First-principles data

A Si dangling bond (backed by two Si and one Ge, a model of the Pb1 centre) near the interface of SiO2 on Si0.5Ge0.5(001) strained to Si (1.0 Å into the Si0.5Ge0.5 from interface 1, total charge +1, reaction: Si-H + H on an anion → bare Si + H2) was studied in HSE06 (remark: one path at one site in one model; the products have a lower arrangement; this method missed its lab check), where its energy of the final configuration relative to an isolated uncharged dangling bond, H2 in vacuum and a hole at the valence-band maximum of Si0.5Ge0.5 equals 0.46 eV.